Formula & Symmetry & System & Method & Remark & Result \\
\hline
amorphous In-Ga oxide (In:Ga = 1:2) & - & O atom (bonded to 3 In; 3.40 Å from the defect) at an O vacancy (charge 0; the missing O was bonded to 1 In and 2 Ga; nearest metals Ga at 1.5 Å, In at 1.5 Å, Ga at 2.5 Å, Ga at 3.3 Å and In at 3.4 Å) & LAK on r2SCAN geometries & such values missed their lab check; a learned potential made the glass & C_Q(¹⁷O) 4.39 MHz \\
indium arsenide (InAs) & No. 216 & (111)[11-2] shear test under a steady hydrostatic tensile preload of 2 GPa, otherwise free to deform, stress and strain zeroed after preloading & r2SCAN & on a k-mesh that may miss the band edges & calculated E$_g$ at 0% strain in shear 0.00 eV; calculated E$_g$ at 1.4% strain in shear 0.00 eV; calculated E$_g$ at 3.5% strain in shear 0.00 eV; calculated E$_g$ at 7% strain in shear 0.12 eV; calculated E$_g$ at 10.5% strain in shear 0.15 eV; calculated E$_g$ at 14% strain in shear 0.16 eV \\
gallium arsenide (GaAs) & - & arsenic on the gallium site complexed with silicon substituting for gallium (As$_{\mathrm{Ga}}$–Si$_{\mathrm{Ga}}$), charge +1, atom: Si with 4 As at 2.32 to 2.40 Å, part of the defect & r2SCAN & - & net Bader charge on Si in the ground state 1.28 e \\
hydroxylated (0001) surface of hexagonal La$_2$O$_3$ with 10.0 OH groups per nm² & - & surface O atom (bonded to 3 La, and to Mo of the adsorbate; 0.3 Å below the adsorbate-free surface's top heavy atom) beside intact adsorbed MoF6, coverage 0.83 × 10¹⁴ cm⁻² & r2SCAN ΔSCF on r2SCAN+rVV10 geometries & its lab check passed, but had no case like this; one of several forms of this termination; the surface is metastable, as it has a lower form; a bond of the surface opens; a little less sure, as it converged slowly & O 1s BE (vs. E$_{vac}$ of the adsorbate-free surface, one-point calibration to experiment) 535.25 eV \\